First-principles data

When AlHCl2 adsorbed on the Al/Co-terminated CoAl(110) surface is calculated with rev-vdW-DF2 (remark: this method missed its lab check), the adsorption energy (negative values indicate binding) is -2.75 eV and the reaction energy of formation from solid aluminum, gaseous HCl and gaseous H2 is -4.41 eV.
We ran HSE06 on Y-doped wurtzite Ga0.75Sc0.25N with Y on 12.5% of cation sites (σ = 0, single SQS configuration, Ga30Sc12Y6N48) (remark: not checked against measurements) and found that its static dielectric constant perpendicular to c at fixed strain is 10.74 and its static dielectric tensor component ε_33 at fixed strain is 14.53.
We ran scalar-relativistic LDA on an isolated pair of neutral K and Lu atoms (lowest electronic state found, spin-unrestricted) (remark: unlike r2SCAN's) and found that its number of excess majority-spin electrons at a distance of 0.4 Å is 0.00, its number of excess majority-spin electrons at a distance of 1.1 Å is 2, its number of excess majority-spin electrons at a distance of 1.2 Å is 2, its number of excess majority-spin electrons at a distance of 1.3 Å is 2 and its number of excess majority-spin electrons at a distance of 1.4 Å is 2.
We ran HSE06 on the (F_i + F_O) complex in monoclinic hafnium(IV) oxide [P21/c, monoclinic] (charge +1, spin 1/2, on the O site with 3 Hf at a mean 2.08 Å, about C1 symmetry, nucleus: Hf with 7 O at 2.04 to 2.24 Å, 4.24 Å from the atom with the most spin) (remark: a lower, rearranged state exists; the isotropic part lacks core polarization) and found that its smallest-magnitude principal value of the ¹⁷⁷Hf hyperfine tensor is 8.53 MHz, its hafnium-177 hyperfine interaction tensor eigenvalue with the middle absolute value is 8.63 MHz and its principal component of A(¹⁷⁷Hf) with the largest absolute value is 16.7 MHz.